## Ga1 Li2 Pd1 [F-43m, no. 216]
r²SCAN + spin-orbit coupling results
remark: not checked against measurements
squared intraband plasma frequency in energy units, ħ²ω_p²: 57.3 eV²